Computed values

Within r2SCAN, ErRu₂Sn (space group I4/mmm) is found to have a calculated VBM–CBM gap of 0.00 eV.
Within PBEsol, K₄BeP₂ (space group R3̄m) is found to have a calculated VBM–CBM gap of 1.17 eV.